Calculated properties

- AgCu2Bi4 [No. 166], under 3 GPa pressure: rMS-RPBEl density of states within about 0.2 eV of the Fermi level 0.430 states/eV per atom
- BaAu2BiSb [No. 11]: N12 (remark: doubtful) density of states within about 0.2 eV of the Fermi level 0.362 states/eV per atom
- Ca2Ir2Al [No. 71]: SCAN density of states within about 0.2 eV of the Fermi level 0.443 states/eV per atom
- Zr4RuRh [No. 123]: r2SCAN density of states within about 0.2 eV of the Fermi level 0.741 states/eV per atom